BEEF-vdW predicts that a (001) slab of Y3Co [No. 62] (film thickness 15.4 Å) has a work function φ of 3.47 eV.